First-principles data

Compound	Case	Functional	Remark	Activation energy from the adsorbed state [eV]	ΔETS with reactants at infinite separation as reference [eV]	Eb,rev referenced to the adsorbed products [eV]	Overall barrier height, largest energy difference between any state and a later, higher one, counting desorption [eV]
OH-terminated α-cristobalite SiO₂(101), 4.9 single SiOH/nm²	reaction O-VCl3* + H2O → O-VCl2(OH)* + HCl (co-reactant's ligand exchange; following O-H* + VCl4 → O-VCl3* + HCl; the grafted V is bonded to one O and one OH of the surface), lateral cell area of 1.63 nm²	HSE06-D3(BJ)//r²SCAN+rVV10 with a CCSD(T) cluster correction	r2SCAN+rVV10 missed its lab check on barriers	0.88	-0.13	0.18	1.13